Simulation summary

transition-state theory on optB88-vdW//r²SCAN+rVV10 run on amorphous Ta2O5 with 4.7 OH per nm², reaction MoCl5 → MoCl4* + Cl* at a full inhibitor layer of (dimethylamino)trimethylsilane (bound by SiMe3(NMe2) + H* → SiC3H9* + C2H7N; 3.9 per nm²), less one molecule per cell,, 1.27 nm² cell, gas at 10 Pa (remark: not checked against measurements; a higher saddle may lie on the way; a product has no bond to the surface, and might desorb; an unconfirmed saddle; one patch of a glass that a learned potential made; the slab has a lower form; with estimated vibrations) finished: log10 of the rate constant of the reverse reaction in s⁻¹ at 400 °C = 3.3
transition-state theory on ωB97M-V//r²SCAN+rVV10 run on amorphous WO3 with 4.1 × 10¹⁴ OH/cm² (model of W native oxide), Hf(NO3)4 adsorbed, 1.46 nm² supercell (remark: not checked against measurements; one patch of a glass that a learned potential made) finished: activation energy of non-dissociative desorption at 250 °C (Arrhenius) = 1.36 eV, log10 k_des (k_des in s⁻¹) for desorption of the intact molecule at 150 °C = 3.4, log10 k_des (k_des in s⁻¹) for desorption of the intact molecule at 250 °C = 6.5, log10 k_des (k_des in s⁻¹) for desorption of the intact molecule at 350 °C = 8.6, log10 k_des (k_des in s⁻¹) for desorption of the intact molecule at 450 °C = 10.1
PBEsol + Landauer transport run on 3.4 F atoms/nm² at the interface between CsCl-type NiAl(110) and CsCl-type NiAl(110), bottom-to-top order, close-packed directions parallel (remark: the same calculation in r2SCAN missed its lab check on sharp joins of pure metals; an idealized interface) finished: resistance-area product = 0.734 fΩ m², ⟨R⟩, average electron reflection probability = 43.1 %, ballistic Landauer conductance per unit area = 0.5871 ×10¹⁵ S/m²
binary-encounter-Bethe (BEB) theory on Hartree-Fock orbitals with an ωB97M-V threshold run on gaseous SiMe4, name: tetramethylsilane (remark: not checked against measurements) finished: total electron-impact ionization cross section Q_ion(12 eV) = 0.621 Å², total electron-impact ionization cross section Q_ion(15 eV) = 1.90 Å², total electron-impact ionization cross section Q_ion(20 eV) = 5.66 Å², total electron-impact ionization cross section Q_ion(30 eV) = 10.8 Å², total electron-impact ionization cross section Q_ion(50 eV) = 14.9 Å², total electron-impact ionization cross section Q_ion(70 eV) = 15.5 Å²
r²SCAN-D4//ωB97X-D3(BJ) run on gaseous Hf(EtCp)(NMe2)⁻, doublet, anion of: (dimethylamido)(ethylcyclopentadienyl)hafnium finished: quartet-state electronic energy with respect to the doublet state = 0.17 eV
r²SCAN+rVV10 run on HNMe2 adsorbed on bare Pt(111), coverage 0.94 per nm², intact (remark: this method missed its lab check) finished: adsorption energy E_ads (negative = exothermic) = -1.70 eV
RPBE ΔSCF on r²SCAN+rVV10 geometries run on Ru(0001)-p(2×2)-O (θ = 1/4, hcp sites), N atom (in C2H6N; bonded to 2 C, and to Ru of the surface) of reacted Sn(NMe2)4 (split into C6H18N3Sn (on Ru) and C2H6N (on Ru)), areal coverage of 0.99 per square nanometer (remark: its lab check passed, but had no case like this; other products may be lower) finished: N 1s BE (vs. EF, one-point calibration to experiment) = 397.37 eV
r²SCAN+rVV10 run on ZrO2 (amorphous), one N2 molecule, bottleneck geometry for a single cell: centre to nearest atom of the empty glass 1.2 Å, ring composition 5 Zr and 5 O, shortest guest–glass separation N···O 2.21 Å (remark: not checked against measurements; a learned potential made the glass; bonds of the glass change; for the intact gas, which may also react with the glass) finished: permeation energy barrier ΔE_perm (top of the easiest pathway through the glass, with the free gas as zero) = 4.82 eV, migration energy Em (deepest site to the peak of the lowest-barrier path across the glass) = 3.86 eV, zero-point contribution to the permeation barrier = 0.07 eV
RPBE//r²SCAN+rVV10 run on OH-covered amorphous InGaZnO4 (6.9 nm⁻²), etch step *In + *OH + HF(g) + NH3(g) → *In-F + H2O(g) + NH3(g) (HF turning OH into H2O, with NH3 as the proton's relay, with its F going to In), 1.16 nm² surface cell (remark: not checked against measurements; a barrierless path may exist; a better way to the gas may need less; a higher saddle may lie on the way; one patch of a glass that a learned potential made; other bonds change too; the saddle covers only a later part of the step; the surface is metastable, as it has a lower form) finished: overall activation energy with desorption included, taken as the largest climb from any state to a later one = 0.69 eV
harmonic free energies on rev-vdW-DF2 run on Si-terminated Mo5Si3(110) with an adlayer of O atoms, surface cell area 1.01 nm² (remark: not checked against measurements; rough, and ignores reactions; a lower bound, as no denser layer was counted) finished: θeq at 200 °C and 10 Pa O2 = 23.9 per nm², θeq at 300 °C and 10 Pa O2 = 23.9 per nm², θeq at 400 °C and 10 Pa O2 = 23.9 per nm²
optB88-vdW//rev-vdW-DF2 run on reaction Ni(iPr-dad)2(g) + 4 SiH3Cl(g) → NiSi2(s) + 4 CH3C(CH2)NH2(g) + 2 SiCl2(g) + 2 C2H4(g) + 4 H2(g), iPr-dad: 1,4-diisopropyl-1,4-diazabutadiene (remark: this method missed its lab check, putting depositions too far uphill) finished: ZPE-uncorrected reaction energy (electronic energies only) = 3.62 eV, free energy change of the reaction at 200 °C, 1 bar of each gas = -1.89 eV, free energy change of the reaction at 300 °C, 1 bar of each gas = -3.00 eV, free energy change of the reaction at 400 °C, 1 bar of each gas = -4.10 eV
RPBE//r²SCAN+rVV10 run on H-covered AlN(0001)-2×2 with N adatoms, neutral Sc atom on Al's site, 1.00 nm² cell (remark: r2SCAN+rVV10 missed its lab check) finished: segregation energy from the fifth atomic layer to the top atomic layer (a covered site) (negative if favourable) = 0.30 eV, segregation energy from the fifth atomic layer to the top atomic layer (a site that bears an adatom) (negative if favourable) = -1.05 eV, segregation energy E_seg in the third atomic layer relative to the fifth (negative if favourable) = -0.99 eV